Simulation summary

β-Si3N4(0001) with 6.0 NH2 and 6.0 NH per nm², band of the symmetric Si-N stretch of NH bonded to two Si (mixed with the symmetric Si-O stretch of O bonded to C and Si; one mode per cell) at the reacting site after the step N-H* + SiPh(OMe)3 → N-SiPh(OMe)2* + MeOH, 1.5 nm² cell by r2SCAN+rVV10 (remark: not checked against measurements; the product may have lower forms) -> infrared intensity per cell for polarization perpendicular to the surface 0.0 km/mol
bare ruthenium (0001) substrate, band of the symmetric Ru-F stretch of F bonded to three Ru (one mode per cell) at the reacting site before the step WF5* → WF4* + F* (earlier: WF6 dissociates at its bond to F), supercell cross-section 1.0 nm² by PBEsol (remark: not checked against measurements) -> infrared intensity per cell for polarization perpendicular to the surface 4.8 km/mol